Calculated properties

[r2SCAN+rVV10] clean, fully strained Si0.5Ge0.5(001)-2×1, lattice-matched in plane to Si (strain −2.0%), reaction AsH3(g) → AsH2* + H* (dissociative adsorption; AsH2 goes to the Si atom and H to the Ge atom) at the two atoms of one dimer (bare Si and bare Ge), A = 2.36 nm² per surface cell (remark: one random arrangement of the alloy): As-Si distance at the transition state (a bond that the reaction forms) = 2.39 Å, H-Ge distance at the transition state (a bond that the reaction forms) = 2.03 Å, As-H distance at the transition state (a bond that the reaction breaks) = 1.69 Å, lower bound on the transition state's imaginary frequency = 846 cm-1